Computed values

| Formula | Case | Functional | Remark | Result |
|---|---|---|---|---|
| interstitial hydrogen in amorphous InGaZnO4 quenched at 270 K/ps | site-averaged value | HSE06 (relaxed in HSE06) + transition-state theory with r2SCAN prefactors | a learned potential made the glass; not checked against measurements; only 14 of 32 sites gave a value; in r2SCAN it would probably ionise first at some sites; a larger cell would probably lower r2SCAN's barrier at some sites | base-10 logarithm of the transition-state-theory rate (per second) for metal-bound H to hydroxyl conversion over the lowest barrier, q = -1, 100 °C -0.1; base-10 logarithm of the transition-state-theory rate (per second) for metal-bound H to hydroxyl conversion over the lowest barrier, q = -1, 250 °C 3.7; base-10 logarithm of the transition-state-theory rate (per second) for metal-bound H to hydroxyl conversion over the lowest barrier, q = -1, 400 °C 5.9 |
| H_O (one H on an O site) in amorphous In-Ga-Zn oxide with In:Ga:Zn = 4:2:3 | site-averaged value | HISS + transition-state theory with r2SCAN prefactors | a learned potential made the glass; not checked against measurements; in r2SCAN it would probably ionise first at some sites | log10 of the jump rate in Hz at 100 °C, lowest-barrier H hop between metal neighbours, charge state +1 -12.2; log10 of the jump rate in Hz at 250 °C, lowest-barrier H hop between metal neighbours, charge state +1 -5.0; log10 of the jump rate in Hz at 400 °C, lowest-barrier H hop between metal neighbours, charge state +1 -0.9 |
| amorphous indium gallium zinc oxide (In:Ga:Zn = 1:4:1 in atomic ratio) with interstitial hydrogen | site-averaged value | HISS + transition-state theory with r2SCAN prefactors | a learned potential made the glass; not checked against measurements | log10 proton hopping rate [s⁻¹], lowest-E_a jump to a neighboring O, charge +1, 100 °C 3.8; log10 proton hopping rate [s⁻¹], lowest-E_a jump to a neighboring O, charge +1, 250 °C 6.4; log10 proton hopping rate [s⁻¹], lowest-E_a jump to a neighboring O, charge +1, 400 °C 7.9 |
| interstitial molecular H2 in amorphous In-Ga-Zn-O with In:Ga:Zn of 5:1:6 | sites beside voids, averaged | HISS + transition-state theory with r2SCAN prefactors | a learned potential made the glass; not checked against measurements | log10 of the lowest-energy-barrier H2 hop rate per second at 100 °C (charge 0) -1.6; log10 of the lowest-energy-barrier H2 hop rate per second at 250 °C (charge 0) 2.5; log10 of the lowest-energy-barrier H2 hop rate per second at 400 °C (charge 0) 4.7 |
| amorphous Ga-Zn-O (Ga:Zn = 2:1) containing one interstitial H2 molecule | sites beside voids, averaged | DD-PBE0 + transition-state theory with r2SCAN prefactors | a learned potential made the glass; not checked against measurements | log10 of the lowest-energy-barrier H2 hop rate per second at 100 °C (charge 0) 1.1; log10 of the lowest-energy-barrier H2 hop rate per second at 250 °C (charge 0) 4.2; log10 of the lowest-energy-barrier H2 hop rate per second at 400 °C (charge 0) 5.9 |
| amorphous indium gallium zinc oxide (In:Ga:Zn = 2:1:2 in atomic ratio) with interstitial hydrogen | site-averaged value | HISS + transition-state theory with r2SCAN prefactors | a learned potential made the glass; not checked against measurements | log10 proton hopping rate [s⁻¹], lowest-E_a jump to a neighboring O, charge +1, 100 °C 2.4; log10 proton hopping rate [s⁻¹], lowest-E_a jump to a neighboring O, charge +1, 250 °C 5.5; log10 proton hopping rate [s⁻¹], lowest-E_a jump to a neighboring O, charge +1, 400 °C 7.1 |
| an O vacancy holding one H in amorphous Ga-Zn oxide (Ga:Zn = 1:5) | mean over sites | HSE06 (relaxed in HSE06) + transition-state theory with r2SCAN prefactors | a learned potential made the glass; not checked against measurements | base-10 logarithm of the transition-state-theory rate (per second) for metal-bound H to hydroxyl conversion over the lowest barrier, q = +1, 100 °C -3.8; base-10 logarithm of the transition-state-theory rate (per second) for metal-bound H to hydroxyl conversion over the lowest barrier, q = +1, 250 °C 1.0; base-10 logarithm of the transition-state-theory rate (per second) for metal-bound H to hydroxyl conversion over the lowest barrier, q = +1, 400 °C 3.7 |
| O vacancy in amorphous In–Ga–Zn–O with a cation ratio In:Ga:Zn of 1:3:6 | site-averaged value | DD-PBE0 + transition-state theory with r2SCAN prefactors | a learned potential made the glass; not checked against measurements; in r2SCAN it would probably ionise first at most sites; a larger cell would probably lower r2SCAN's barrier at most sites | log10 k_hop(100 °C) in s⁻¹, minimum-E_m vacancy jump, vacancy charge 0 -9.4; log10 k_hop(250 °C) in s⁻¹, minimum-E_m vacancy jump, vacancy charge 0 -2.7; log10 k_hop(400 °C) in s⁻¹, minimum-E_m vacancy jump, vacancy charge 0 1.1 |
| V_O in amorphous In-Ga-O (In:Ga = 1:2 at. ratio) | site-averaged value | HISS + transition-state theory with r2SCAN prefactors | a learned potential made the glass; not checked against measurements | log10 k_hop(100 °C) in s⁻¹, minimum-E_m vacancy jump, vacancy charge +2 2.4; log10 k_hop(250 °C) in s⁻¹, minimum-E_m vacancy jump, vacancy charge +2 5.2; log10 k_hop(400 °C) in s⁻¹, minimum-E_m vacancy jump, vacancy charge +2 7.0 |
| an O vacancy holding two H in amorphous In-Ga-Zn oxide (In:Ga:Zn = 1:3:2) | mean over sites | DD-PBE0 + transition-state theory with r2SCAN prefactors | a learned potential made the glass; not checked against measurements | decimal logarithm of the per-second rate of the lowest-barrier step from two metal-bonded H to one metal-bonded H plus a hydroxyl group at 100 °C, charge 0 -5.6; decimal logarithm of the per-second rate of the lowest-barrier step from two metal-bonded H to one metal-bonded H plus a hydroxyl group at 250 °C, charge 0 -0.1; decimal logarithm of the per-second rate of the lowest-barrier step from two metal-bonded H to one metal-bonded H plus a hydroxyl group at 400 °C, charge 0 3.0 |
| amorphous indium gallium zinc oxide (In:Ga:Zn = 5:1:3 in atomic ratio) with interstitial hydrogen | site-averaged value | HISS + transition-state theory with r2SCAN prefactors | a learned potential made the glass; not checked against measurements; only 4 of 24 sites gave a value; in r2SCAN it would probably ionise first at some sites; a larger cell would probably lower r2SCAN's barrier at most sites | base-10 logarithm of the transition-state-theory rate (per second) for metal-bound H to hydroxyl conversion over the lowest barrier, q = -1, 100 °C -1.5; base-10 logarithm of the transition-state-theory rate (per second) for metal-bound H to hydroxyl conversion over the lowest barrier, q = -1, 250 °C 2.7; base-10 logarithm of the transition-state-theory rate (per second) for metal-bound H to hydroxyl conversion over the lowest barrier, q = -1, 400 °C 5.1 |
| amorphous indium gallium zinc oxide (In:Ga:Zn = 3:2:1 in atomic ratio) with interstitial hydrogen | site-averaged value | r2SCAN + transition-state theory | a learned potential made the glass; not checked against measurements | log10 proton hopping rate [s⁻¹], lowest-E_a jump to a neighboring O, charge +1, 100 °C 5.7; log10 proton hopping rate [s⁻¹], lowest-E_a jump to a neighboring O, charge +1, 250 °C 7.6; log10 proton hopping rate [s⁻¹], lowest-E_a jump to a neighboring O, charge +1, 400 °C 8.7 |
| H_O in a-InZnO (In:Zn = 2:1) | site-averaged value | DD-PBE0 + transition-state theory with r2SCAN prefactors | a learned potential made the glass; not checked against measurements; in r2SCAN it would probably ionise first at some sites | base-10 logarithm of the transition-state-theory rate (per second) for metal-bound H to hydroxyl conversion over the lowest barrier, q = +1, 100 °C -2.1; base-10 logarithm of the transition-state-theory rate (per second) for metal-bound H to hydroxyl conversion over the lowest barrier, q = +1, 250 °C 2.2; base-10 logarithm of the transition-state-theory rate (per second) for metal-bound H to hydroxyl conversion over the lowest barrier, q = +1, 400 °C 4.7 |
| amorphous indium gallium zinc oxide (In:Ga:Zn = 1:2:1 in atomic ratio) with interstitial hydrogen | site-averaged value | HSE06 + transition-state theory with r2SCAN prefactors | a learned potential made the glass; not checked against measurements; in r2SCAN it would probably ionise first at some sites | log10 of the jump rate in Hz at 100 °C, lowest-barrier H hop between metal neighbours, charge state -1 1.6; log10 of the jump rate in Hz at 250 °C, lowest-barrier H hop between metal neighbours, charge state -1 4.9; log10 of the jump rate in Hz at 400 °C, lowest-barrier H hop between metal neighbours, charge state -1 6.7 |
| two H sitting in one O vacancy of amorphous In-Zn oxide having In:Zn = 1:1 | site-averaged value | DD-PBE0 + transition-state theory with r2SCAN prefactors | a learned potential made the glass; not checked against measurements | log10 of the jump rate in Hz at 100 °C, lowest-barrier H hop between metal neighbours, charge state 0 4.7; log10 of the jump rate in Hz at 250 °C, lowest-barrier H hop between metal neighbours, charge state 0 7.2; log10 of the jump rate in Hz at 400 °C, lowest-barrier H hop between metal neighbours, charge state 0 8.6 |
| two H sitting in one O vacancy of amorphous Ga-Zn oxide having Ga:Zn = 5:1 | site-averaged value | DD-PBE0 + transition-state theory with r2SCAN prefactors | a learned potential made the glass; not checked against measurements | log10 of the lowest-barrier hop rate per second, two H on metals → H2, charge 0, 100 °C -7.0; log10 of the lowest-barrier hop rate per second, two H on metals → H2, charge 0, 250 °C -1.3; log10 of the lowest-barrier hop rate per second, two H on metals → H2, charge 0, 400 °C 1.9 |
| amorphous indium gallium zinc oxide (In:Ga:Zn = 1:1:4 in atomic ratio) with interstitial hydrogen | site-averaged value | HISS + transition-state theory with r2SCAN prefactors | a learned potential made the glass; not checked against measurements | log10 proton hopping rate [s⁻¹], lowest-E_a jump to a neighboring O, charge +1, 100 °C 5.1; log10 proton hopping rate [s⁻¹], lowest-E_a jump to a neighboring O, charge +1, 250 °C 7.4; log10 proton hopping rate [s⁻¹], lowest-E_a jump to a neighboring O, charge +1, 400 °C 8.7 |
| interstitial hydrogen in amorphous indium gallium oxide (In:Ga = 3:1) | site-averaged value | HSE06 + transition-state theory with r2SCAN prefactors | a learned potential made the glass; not checked against measurements; in r2SCAN it would probably ionise first at some sites | log10 of the jump rate in Hz at 100 °C, lowest-barrier H hop between metal neighbours, charge state -1 3.2; log10 of the jump rate in Hz at 250 °C, lowest-barrier H hop between metal neighbours, charge state -1 6.0; log10 of the jump rate in Hz at 400 °C, lowest-barrier H hop between metal neighbours, charge state -1 7.5 |
| amorphous indium gallium zinc oxide (In:Ga:Zn = 3:1:2 in atomic ratio) with interstitial hydrogen | site-averaged value | HISS + transition-state theory with r2SCAN prefactors | a learned potential made the glass; not checked against measurements; only 8 of 28 sites gave a value; in r2SCAN it would probably ionise first at some sites; a larger cell would probably lower r2SCAN's barrier at most sites | base-10 logarithm of the transition-state-theory rate (per second) for metal-bound H to hydroxyl conversion over the lowest barrier, q = -1, 100 °C -5.7; base-10 logarithm of the transition-state-theory rate (per second) for metal-bound H to hydroxyl conversion over the lowest barrier, q = -1, 250 °C -0.3; base-10 logarithm of the transition-state-theory rate (per second) for metal-bound H to hydroxyl conversion over the lowest barrier, q = -1, 400 °C 2.8 |
| an O vacancy in amorphous Ga2O3 | mean over sites | HSE06 (relaxed in HSE06) + transition-state theory with r2SCAN prefactors | a learned potential made the glass; not checked against measurements; in r2SCAN it would probably ionise first at most sites; a larger cell would probably lower r2SCAN's barrier at most sites | log10 k_hop(100 °C) in s⁻¹, minimum-E_m vacancy jump, vacancy charge 0 -11.7; log10 k_hop(250 °C) in s⁻¹, minimum-E_m vacancy jump, vacancy charge 0 -4.4; log10 k_hop(400 °C) in s⁻¹, minimum-E_m vacancy jump, vacancy charge 0 -0.4 |
| H_O in a-GaZnO (Ga:Zn = 1:2) | site-averaged value | HSE06 + transition-state theory with r2SCAN prefactors | a learned potential made the glass; not checked against measurements | log10 of the jump rate in Hz at 100 °C, lowest-barrier H hop between metal neighbours, charge state +1 -11.2; log10 of the jump rate in Hz at 250 °C, lowest-barrier H hop between metal neighbours, charge state +1 -4.1; log10 of the jump rate in Hz at 400 °C, lowest-barrier H hop between metal neighbours, charge state +1 -0.2 |
| amorphous In-Ga-O (In:Ga = 1:1) containing one interstitial H2 molecule | sites beside voids, averaged | r2SCAN + transition-state theory | a learned potential made the glass; not checked against measurements | log₁₀(k/s⁻¹), H2 to M–H + hydroxyl via the lowest barrier, charge state 0, 100 °C 4.4; log₁₀(k/s⁻¹), H2 to M–H + hydroxyl via the lowest barrier, charge state 0, 250 °C 6.6; log₁₀(k/s⁻¹), H2 to M–H + hydroxyl via the lowest barrier, charge state 0, 400 °C 7.8 |
| H_O (one H on an O site) in amorphous In-Ga-Zn oxide with In:Ga:Zn = 2:1:3 | site-averaged value | DD-PBE0 + transition-state theory with r2SCAN prefactors | a learned potential made the glass; not checked against measurements; in r2SCAN it would probably ionise first at some sites | base-10 logarithm of the transition-state-theory rate (per second) for metal-bound H to hydroxyl conversion over the lowest barrier, q = +1, 100 °C -3.7; base-10 logarithm of the transition-state-theory rate (per second) for metal-bound H to hydroxyl conversion over the lowest barrier, q = +1, 250 °C 1.0; base-10 logarithm of the transition-state-theory rate (per second) for metal-bound H to hydroxyl conversion over the lowest barrier, q = +1, 400 °C 3.8 |
| an O vacancy holding one H in amorphous In2O3 | mean over sites | r2SCAN + transition-state theory | a learned potential made the glass; not checked against measurements; in r2SCAN it would probably ionise first at most sites | log10 of the jump rate in Hz at 100 °C, lowest-barrier H hop between metal neighbours, charge state +1 -10.1; log10 of the jump rate in Hz at 250 °C, lowest-barrier H hop between metal neighbours, charge state +1 -3.4; log10 of the jump rate in Hz at 400 °C, lowest-barrier H hop between metal neighbours, charge state +1 0.3 |